Relaxed structures from a DFT study of IrCp(CO)2 adsorbed on Ir(100)

They can include metastable forms and reference structures, such as a clean host or a free molecule. Learned potentials proposed many of the starting structures, and made any amorphous part.

A slab (C7H5Ir126O2), relaxed in rev-vdW-DF2 with the first 75 atoms held:
140
Lattice="13.643 0 0 0 13.643 0 0 0 25" pbc="T T F"
Ir 0 0 6
Ir 2.729 0 6
Ir 5.457 0 6
Ir 8.186 0 6
Ir 10.914 0 6
Ir 0 2.729 6
Ir 2.729 2.729 6
Ir 5.457 2.729 6
Ir 8.186 2.729 6
Ir 10.914 2.729 6
Ir 0 5.457 6
Ir 2.729 5.457 6
Ir 5.457 5.457 6
Ir 8.186 5.457 6
Ir 10.914 5.457 6
Ir 0 8.186 6
Ir 2.729 8.186 6
Ir 5.457 8.186 6
Ir 8.186 8.186 6
Ir 10.914 8.186 6
Ir 0 10.914 6
Ir 2.729 10.914 6
Ir 5.457 10.914 6
Ir 8.186 10.914 6
Ir 10.914 10.914 6
Ir 1.364 1.364 7.929
Ir 4.093 1.364 7.929
Ir 6.822 1.364 7.929
Ir 9.55 1.364 7.929
Ir 12.279 1.364 7.929
Ir 1.364 4.093 7.929
Ir 4.093 4.093 7.929
Ir 6.822 4.093 7.929
Ir 9.55 4.093 7.929
Ir 12.279 4.093 7.929
Ir 1.364 6.822 7.929
Ir 4.093 6.822 7.929
Ir 6.822 6.822 7.929
Ir 9.55 6.822 7.929
Ir 12.279 6.822 7.929
Ir 1.364 9.55 7.929
Ir 4.093 9.55 7.929
Ir 6.822 9.55 7.929
Ir 9.55 9.55 7.929
Ir 12.279 9.55 7.929
Ir 1.364 12.279 7.929
Ir 4.093 12.279 7.929
Ir 6.822 12.279 7.929
Ir 9.55 12.279 7.929
Ir 12.279 12.279 7.929
Ir 0 0 9.859
Ir 2.729 0 9.859
Ir 5.457 0 9.859
Ir 8.186 0 9.859
Ir 10.914 0 9.859
Ir 0 2.729 9.859
Ir 2.729 2.729 9.859
Ir 5.457 2.729 9.859
Ir 8.186 2.729 9.859
Ir 10.914 2.729 9.859
Ir 0 5.457 9.859
Ir 2.729 5.457 9.859
Ir 5.457 5.457 9.859
Ir 8.186 5.457 9.859
Ir 10.914 5.457 9.859
Ir 0 8.186 9.859
Ir 2.729 8.186 9.859
Ir 5.457 8.186 9.859
Ir 8.186 8.186 9.859
Ir 10.914 8.186 9.859
Ir 0 10.914 9.859
Ir 2.729 10.914 9.859
Ir 5.457 10.914 9.859
Ir 8.186 10.914 9.859
Ir 10.914 10.914 9.859
Ir 1.367 1.371 11.821
Ir 4.085 1.352 11.837
Ir 6.831 1.38 11.791
Ir 9.549 1.37 11.804
Ir 12.273 1.369 11.815
Ir 1.365 4.091 11.807
Ir 4.092 4.09 11.811
Ir 6.821 4.095 11.807
Ir 9.549 4.095 11.809
Ir 12.274 4.094 11.805
Ir 1.365 6.823 11.807
Ir 4.092 6.824 11.811
Ir 6.821 6.819 11.808
Ir 9.548 6.819 11.809
Ir 12.274 6.82 11.805
Ir 1.367 9.544 11.821
Ir 6.831 9.535 11.791
Ir 9.549 9.544 11.804
Ir 12.273 9.546 11.815
Ir 4.085 9.563 11.837
Ir 1.393 12.279 11.833
Ir 6.81 12.279 11.803
Ir 9.543 12.279 11.802
Ir 12.262 12.279 11.804
Ir 4.07 12.279 11.857
Ir 5.505 0.027 13.632
Ir 8.184 0.006 13.618
Ir 10.888 0.001 13.621
Ir 2.725 2.744 13.636
Ir 5.463 2.734 13.624
Ir 8.185 2.73 13.629
Ir 10.913 2.73 13.629
Ir 13.638 2.748 13.628
Ir 2.728 5.457 13.628
Ir 5.456 5.457 13.628
Ir 8.184 5.457 13.628
Ir 10.914 5.457 13.629
Ir 13.642 5.457 13.626
Ir 2.725 8.17 13.636
Ir 5.463 8.18 13.624
Ir 8.185 8.184 13.629
Ir 10.913 8.184 13.629
Ir 13.638 8.166 13.628
Ir 5.505 10.888 13.633
Ir 8.184 10.909 13.618
Ir 10.888 10.913 13.621
Ir 13.627 10.922 13.635
Ir 13.627 13.634 13.636
Ir 2.686 0.02 13.811
Ir 2.687 10.894 13.811
C 0.299 11.521 15.637
Ir 4.333 12.281 15.569
C 0.297 13.029 15.638
C 1.718 11.091 15.835
C 1.715 13.462 15.835
H 13.165 11.017 16.228
H 13.162 13.531 16.228
H 1.867 0.796 16.307
H 1.873 10.114 16.307
C 2.428 12.277 16.424
C 4.979 0.061 16.627
C 5.002 10.873 16.633
O 5.379 0.909 17.299
O 5.42 10.037 17.309
H 2.476 12.277 17.527

A slab (C7H5Ir126O2), relaxed in rev-vdW-DF2 with the first 75 atoms held:
140
Lattice="13.643 0 0 0 13.643 0 0 0 25" pbc="T T F"
Ir 0 0 6
Ir 2.729 0 6
Ir 5.457 0 6
Ir 8.186 0 6
Ir 10.914 0 6
Ir 0 2.729 6
Ir 2.729 2.729 6
Ir 5.457 2.729 6
Ir 8.186 2.729 6
Ir 10.914 2.729 6
Ir 0 5.457 6
Ir 2.729 5.457 6
Ir 5.457 5.457 6
Ir 8.186 5.457 6
Ir 10.914 5.457 6
Ir 0 8.186 6
Ir 2.729 8.186 6
Ir 5.457 8.186 6
Ir 8.186 8.186 6
Ir 10.914 8.186 6
Ir 0 10.914 6
Ir 2.729 10.914 6
Ir 5.457 10.914 6
Ir 8.186 10.914 6
Ir 10.914 10.914 6
Ir 1.364 1.364 7.929
Ir 4.093 1.364 7.929
Ir 6.822 1.364 7.929
Ir 9.55 1.364 7.929
Ir 12.279 1.364 7.929
Ir 1.364 4.093 7.929
Ir 4.093 4.093 7.929
Ir 6.822 4.093 7.929
Ir 9.55 4.093 7.929
Ir 12.279 4.093 7.929
Ir 1.364 6.822 7.929
Ir 4.093 6.822 7.929
Ir 6.822 6.822 7.929
Ir 9.55 6.822 7.929
Ir 12.279 6.822 7.929
Ir 1.364 9.55 7.929
Ir 4.093 9.55 7.929
Ir 6.822 9.55 7.929
Ir 9.55 9.55 7.929
Ir 12.279 9.55 7.929
Ir 1.364 12.279 7.929
Ir 4.093 12.279 7.929
Ir 6.822 12.279 7.929
Ir 9.55 12.279 7.929
Ir 12.279 12.279 7.929
Ir 0 0 9.859
Ir 2.729 0 9.859
Ir 5.457 0 9.859
Ir 8.186 0 9.859
Ir 10.914 0 9.859
Ir 0 2.729 9.859
Ir 2.729 2.729 9.859
Ir 5.457 2.729 9.859
Ir 8.186 2.729 9.859
Ir 10.914 2.729 9.859
Ir 0 5.457 9.859
Ir 2.729 5.457 9.859
Ir 5.457 5.457 9.859
Ir 8.186 5.457 9.859
Ir 10.914 5.457 9.859
Ir 0 8.186 9.859
Ir 2.729 8.186 9.859
Ir 5.457 8.186 9.859
Ir 8.186 8.186 9.859
Ir 10.914 8.186 9.859
Ir 0 10.914 9.859
Ir 2.729 10.914 9.859
Ir 5.457 10.914 9.859
Ir 8.186 10.914 9.859
Ir 10.914 10.914 9.859
Ir 1.361 1.358 11.799
Ir 4.082 1.357 11.813
Ir 6.822 1.355 11.813
Ir 9.541 1.372 11.828
Ir 12.274 1.364 11.802
Ir 1.359 4.095 11.799
Ir 4.079 4.093 11.803
Ir 6.846 4.094 11.822
Ir 12.271 4.088 11.812
Ir 1.366 6.83 11.801
Ir 4.091 6.825 11.816
Ir 6.826 6.827 11.822
Ir 9.542 6.807 11.845
Ir 12.282 6.831 11.797
Ir 4.09 9.55 11.804
Ir 9.55 9.55 11.809
Ir 1.366 9.555 11.804
Ir 6.822 9.55 11.803
Ir 12.28 9.559 11.803
Ir 1.361 12.278 11.81
Ir 4.086 12.277 11.804
Ir 6.819 12.276 11.805
Ir 9.547 12.28 11.807
Ir 12.281 12.279 11.804
Ir 9.538 4.093 11.874
Ir -0.001 0.001 13.629
Ir 0.003 2.72 13.624
Ir 2.7 2.728 13.618
Ir 5.429 2.735 13.628
Ir 5.452 5.446 13.642
Ir 0.026 5.464 13.612
Ir 2.712 5.459 13.621
Ir 0.007 8.195 13.624
Ir 2.729 8.188 13.628
Ir 5.454 8.205 13.628
Ir 8.178 8.201 13.636
Ir 10.921 8.222 13.619
Ir -0.001 10.917 13.627
Ir 2.728 10.914 13.628
Ir 5.454 10.912 13.626
Ir 8.184 10.913 13.628
Ir 10.913 10.925 13.625
Ir 2.725 13.642 13.628
Ir 5.45 13.62 13.624
Ir 8.179 13.621 13.631
Ir 10.918 13.638 13.623
Ir 10.958 2.667 13.656
Ir 11.005 5.551 13.739
Ir 8.115 2.684 13.787
Ir 8.137 5.454 13.8
C 5.742 3.328 15.631
Ir 9.803 4.044 15.562
C 5.81 4.832 15.641
C 11.129 5.626 15.717
C 7.139 2.827 15.799
C 7.252 5.2 15.846
H 7.257 1.835 16.246
H 4.946 2.854 16.221
H 5.063 5.365 16.246
C 7.921 3.968 16.393
H 7.443 6.151 16.355
O 11.58 6.195 16.647
C 10.556 2.969 16.882
H 8.008 3.921 17.494
O 11.037 2.287 17.683
